With HSE, we obtain for the B-H pair (B_C–Hᵢ) in diamond (carbon) (net magnetization 1 μB (q = -1), 0 μB (q = -2)) (remark: the pair isn't bound at some charges; such values missed their lab check) a relaxation energy (charge -1, from the geometry of charge -2) of 0.15 eV, a Huang Rhys factor (charge -1, from the geometry of charge -2) of 1.3, an effective phonon energy (charge -1, along the -1/-2 configuration coordinate) of 119 meV, a relaxation energy (charge -2, from the geometry of charge -1) of 0.17 eV, a Huang Rhys factor (charge -2, from the geometry of charge -1) of 1.5 and an effective phonon energy (charge -2, along the -1/-2 configuration coordinate) of 112 meV.
With r²SCAN, we obtain for N on O's site next to Ta on Hf's site in monoclinic HfO2 (P21/c) (on the O site with 3 Hf neighbours at a mean 2.08 Å, net spin 1 μB at charge +3 and 0 μB at charge +2, in a metastable form at charge +3) (remark: one charge is never the lowest (negative U); the pair isn't bound at some charges; from an extrapolated curve; such values missed their lab check) a relaxation energy (charge +3, from the geometry of charge +2) of 1.10 eV and a Huang Rhys factor (charge +3, from the geometry of charge +2) of 28.
With HSE, we obtain for a N-on-O substitution (NO) in ordered Hf₀.₅Zr₀.₅O₂ (No. 7) (at an O site coordinated by 2 Hf and 2 Zr (mean distance 2.19 Å), magnetic moment 1 μB in charge state +6 and 0 μB in charge state +5) (remark: it has rearranged away from the named sites; one charge is never the lowest (negative U); an unsure charge correction; a lower structure may be missing; from an extrapolated curve; such values missed their lab check) a relaxation energy (charge +5, from the geometry of charge +6) of 1.27 eV and a Huang Rhys factor (charge +5, from the geometry of charge +6) of 39.
With HISS, we obtain for the Li-vacancy pair (LiGa–VO) in beta-gallium oxide (4 O around the Ga site (mean 1.84 Å) and 3 Ga around the O site (mean 1.91 Å), M = 1 μ_B for charge +1, 0 μ_B for charge 0) (remark: such values missed their lab check) a relaxation energy (charge +1, from the geometry of charge 0) of 1.38 eV, a Huang Rhys factor (charge +1, from the geometry of charge 0) of 34, an effective phonon energy (charge +1, along the +1/0 configuration coordinate) of 36 meV, a relaxation energy (charge 0, from the geometry of charge +1) of 1.52 eV, a Huang Rhys factor (charge 0, from the geometry of charge +1) of 33 and an effective phonon energy (charge 0, along the +1/0 configuration coordinate) of 41 meV.
Calculations on Si on As's site next to a vacancy of Ga in zinc-blende GaAs (F-43m) (net spin 0 μB at charge 0 and 1 μB at charge -1) with HISS (remark: it has rearranged away from the named sites; the same atoms are lower as another defect; one charge is never the lowest (negative U); such values missed their lab check) yield a relaxation energy (charge -1, from the geometry of charge 0) of 0.85 eV.
Calculations on Sb on N's site in wurtzite AlN (P63mc) (net spin 0 μB at charge 0 and 1 μB at charge -1) with HSE (remark: such values missed their lab check) yield a relaxation energy (charge 0, from the geometry of charge -1) of 1.30 eV, a Huang Rhys factor (charge 0, from the geometry of charge -1) of 29, an effective phonon energy (charge 0, along the 0/-1 configuration coordinate) of 41 meV, an effective phonon energy (charge -1, along the 0/-1 configuration coordinate) of 42 meV and an emission width at 0 K (hole capture at charge -1) of 0.61 eV.
Calculations on a Ni-on-Y substitution (NiY) in cubic yttrium oxide (at the Y site with 6 O neighbors (average distance 2.28 Å), spin moment 1 μB in the -2 charge state and 0 μB in the -3 charge state, with the -2 charge state in a metastable structure) with HSE (remark: it has rearranged away from the named sites; such values missed their lab check) yield a relaxation energy (charge -2, from the geometry of charge -3) of 1.15 eV, a Huang Rhys factor (charge -2, from the geometry of charge -3) of 46, an effective phonon energy (charge -2, along the -2/-3 configuration coordinate) of 20 meV, a relaxation energy (charge -3, from the geometry of charge -2) of 1.31 eV, a Huang Rhys factor (charge -3, from the geometry of charge -2) of 41 and an effective phonon energy (charge -3, along the -2/-3 configuration coordinate) of 27 meV.
Calculations on F on O's site next to interstitial H in alpha-Al2O3 (R-3c) (net spin 1 μB at charge +1 and 0 μB at charge 0) with HISS (remark: one charge is never the lowest (negative U); such values missed their lab check) yield a relaxation energy (charge +1, from the geometry of charge 0) of 3.29 eV and a relaxation energy (charge 0, from the geometry of charge +1) of 2.89 eV.
With DD-r2SCAN, we obtain for the Ga-S pair (GaSi–SSi) in diamond cubic silicon (net magnetization 0 μB (q = +1), 1 μB (q = 0)) (remark: such values missed their lab check) a relaxation energy (charge +1, from the geometry of charge 0) of 0.05 eV, a Huang Rhys factor (charge +1, from the geometry of charge 0) of 2.2, an effective phonon energy (charge +1, along the +1/0 configuration coordinate) of 21 meV, a relaxation energy (charge 0, from the geometry of charge +1) of 0.04 eV, a Huang Rhys factor (charge 0, from the geometry of charge +1) of 2.1 and an effective phonon energy (charge 0, along the +1/0 configuration coordinate) of 20 meV.
Calculations on Se on O's site in bixbyite In2O3 (Ia-3) (net spin 0 μB at charge +6 and 1 μB at charge +5) with r²SCAN (remark: it has rearranged away from the named sites; one charge is never the lowest (negative U); an unsure charge correction; from an extrapolated curve; such values missed their lab check) yield a relaxation energy (charge +6, from the geometry of charge +5) of 1.93 eV and a relaxation energy (charge +5, from the geometry of charge +6) of 1.80 eV.
Calculations on Ge on Si's site next to a vacancy of Si in 4H-SiC (P63mc) (on the quasi-cubic site of Si and the quasi-cubic site of Si, net spin 2 μB at charge -2 and 1 μB at charge -3) with r²SCAN (remark: the spin is unsure; the pair isn't bound at some charges; such values missed their lab check) yield a relaxation energy (charge -2, from the geometry of charge -3) of 0.28 eV, a Huang Rhys factor (charge -2, from the geometry of charge -3) of 3.9, an effective phonon energy (charge -2, along the -2/-3 configuration coordinate) of 62 meV, a relaxation energy (charge -3, from the geometry of charge -2) of 0.30 eV, a Huang Rhys factor (charge -3, from the geometry of charge -2) of 3.9 and an effective phonon energy (charge -3, along the -2/-3 configuration coordinate) of 67 meV.
With HISS, we obtain for a Tc-on-Si substitution (TcSi) in beta-silicon nitride (net magnetization 3 μB (q = -4), 2 μB (q = -5)) (remark: one charge is never the lowest (negative U); an unsure charge correction; such values missed their lab check) a relaxation energy (charge -4, from the geometry of charge -5) of 0.62 eV, a Huang Rhys factor (charge -4, from the geometry of charge -5) of 9.3, an effective phonon energy (charge -4, along the -4/-5 configuration coordinate) of 54 meV, a relaxation energy (charge -5, from the geometry of charge -4) of 0.61 eV, a Huang Rhys factor (charge -5, from the geometry of charge -4) of 9.1 and an effective phonon energy (charge -5, along the -4/-5 configuration coordinate) of 54 meV.
With r²SCAN, we obtain for the Cd-Zn pair (CdGa–ZnGa) in wurtzite gallium nitride (overall spin moment 1 μB when the defect charge is -1, 0 μB when it is -2, metastable arrangement when it is -2) (remark: the pair isn't bound at some charges; such values missed their lab check) a relaxation energy (charge -1, from the geometry of charge -2) of 0.27 eV, a Huang Rhys factor (charge -1, from the geometry of charge -2) of 5.2, an effective phonon energy (charge -1, along the -1/-2 configuration coordinate) of 35 meV, a relaxation energy (charge -2, from the geometry of charge -1) of 0.31 eV, a Huang Rhys factor (charge -2, from the geometry of charge -1) of 5.7 and an effective phonon energy (charge -2, along the -1/-2 configuration coordinate) of 40 meV.
With HSE, we obtain for a Cu-on-Hf substitution (CuHf) in hafnium silicate (No. 141) (net magnetization 2 μB (q = -1), 1 μB (q = -2)) (remark: such values missed their lab check) a relaxation energy (charge -1, from the geometry of charge -2) of 1.15 eV, a Huang Rhys factor (charge -1, from the geometry of charge -2) of 28, an effective phonon energy (charge -1, along the -1/-2 configuration coordinate) of 35 meV, a relaxation energy (charge -2, from the geometry of charge -1) of 1.15 eV, a Huang Rhys factor (charge -2, from the geometry of charge -1) of 45 and an effective phonon energy (charge -2, along the -1/-2 configuration coordinate) of 20 meV.
With r²SCAN, we obtain for a Sc-site vacancy (VSc) in cubic scandium oxide (Sc site, CN = 6 (O), d_avg = 2.12 Å, M = 1 μB (q = 0), 0 μB (q = -1)) (remark: one charge is never the lowest (negative U); such values missed their lab check) a relaxation energy (charge 0, from the geometry of charge -1) of 1.04 eV, a Huang Rhys factor (charge 0, from the geometry of charge -1) of 20, an effective phonon energy (charge 0, along the 0/-1 configuration coordinate) of 45 meV, a relaxation energy (charge -1, from the geometry of charge 0) of 1.40 eV, a Huang Rhys factor (charge -1, from the geometry of charge 0) of 27 and an effective phonon energy (charge -1, along the 0/-1 configuration coordinate) of 46 meV.
With r²SCAN, we obtain for a Te-on-O substitution (TeO) in wurtzite zinc oxide (No. 186) (overall spin moment 0 μB when the defect charge is +4, 1 μB when it is +3, metastable arrangement when it is +3) (remark: the same atoms are lower as another defect; one charge is never the lowest (negative U); an unsure charge correction; one charge would lose its carrier to a band; such values missed their lab check) a relaxation energy (charge +3, from the geometry of charge +4) of 1.21 eV.
With HSE, we obtain for a Sn-on-Zr substitution (SnZr) in baddeleyite (zirconia) (net magnetization 0 μB (q = 0), 1 μB (q = -1)) (remark: one charge is never the lowest (negative U); from an extrapolated curve; such values missed their lab check) a relaxation energy (charge -1, from the geometry of charge 0) of 0.92 eV and a Huang Rhys factor (charge -1, from the geometry of charge 0) of 19.
Calculations on Ge on La's site in hexagonal La2O3 (P-3m1) (net spin 1 μB at charge -2 and 0 μB at charge -3) with DD-r2SCAN (remark: one charge is never the lowest (negative U); it has rearranged away from the named sites; such values missed their lab check) yield a relaxation energy (charge -2, from the geometry of charge -3) of 0.91 eV, a Huang Rhys factor (charge -2, from the geometry of charge -3) of 36, an effective phonon energy (charge -2, along the -2/-3 configuration coordinate) of 19 meV, a relaxation energy (charge -3, from the geometry of charge -2) of 0.97 eV, a Huang Rhys factor (charge -3, from the geometry of charge -2) of 36 and an effective phonon energy (charge -3, along the -2/-3 configuration coordinate) of 21 meV.
Calculations on an As-on-Ga substitution (AsGa) in cubic gallium antimonide with DD-RSH-CAM (remark: an unsure finite-size correction; unreliable, as a larger cell changes the relaxation energy greatly) yield a relaxation energy (electron capture at charge +1) of 0.12 eV.
Calculations on a Tc-on-Cd substitution (TcCd) in zinc-blende cadmium telluride (No. 216) (net magnetization 4 μB (q = +1), 5 μB (q = 0)) with HSE (remark: the spin is unsure; from an extrapolated curve; such values missed their lab check) yield a relaxation energy (charge +1, from the geometry of charge 0) of 0.23 eV and a Huang Rhys factor (charge +1, from the geometry of charge 0) of 30.
With HISS, we obtain for an Al-on-Ti substitution (AlTi) in rutile titanium dioxide (net magnetization 1 μB (q = 0), 0 μB (q = -1)) (remark: depends on the cell's size; from an extrapolated curve; such values missed their lab check) a relaxation energy (charge 0, from the geometry of charge -1) of 1.58 eV and a Huang Rhys factor (charge 0, from the geometry of charge -1) of 42.
Calculations on the N-Si pair (NO–SiGa) in IGZO (No. 10) (cation-ordered structure, O site coordinated by 2 Ga + 2 Zn (mean distance 2.03 Å), total magnetic moment 1 μB for q = +3 and 0 μB for q = +2) with DD-r2SCAN (remark: the pair isn't bound at some charges; such values missed their lab check) yield a relaxation energy (charge +3, from the geometry of charge +2) of 1.65 eV, a Huang Rhys factor (charge +3, from the geometry of charge +2) of 51, an effective phonon energy (charge +3, along the +3/+2 configuration coordinate) of 29 meV, a relaxation energy (charge +2, from the geometry of charge +3) of 1.82 eV, a Huang Rhys factor (charge +2, from the geometry of charge +3) of 49 and an effective phonon energy (charge +2, along the +3/+2 configuration coordinate) of 34 meV.
With r2SCAN+rVV10 with HSE06 band edges, we obtain for a Pt-on-Bi substitution (PtBi) in BiSbTe₃ (No. 10) (alloy with ordered site occupancies) (remark: an unsure finite-size correction; a charge may not be stable; unreliable, as a larger cell changes the relaxation energy greatly; this method missed its lab check on levels) a relaxation energy (hole capture at charge 0) of 0.17 eV and a mean phonon energy (hole capture at charge 0) of 10 meV.